With RPBE, we obtain for Ni on Mo's site in α-MoSi2 [I4/mmm] (remark: not checked against measurements) a relaxation volume ΔV_rel of -1.8 Å³, a formation energy sensitivity to equibiaxial tensile strain in the (001) plane, ∂E_form/∂ε of 22 meV/% and a strain coefficient of the formation energy for uniaxial stress along [100], tension positive of 8 meV/%.
Calculations on Si-substituted anatase TiO2 (1 Si on Ti sites per 8 formula units) (epitaxial (101) film at -2% misfit strain, monoclinic Cm) with DD-PBE0 on r2SCAN+rVV10 geometries (remark: not checked against measurements) yield a calculated Eg of 3.32 eV.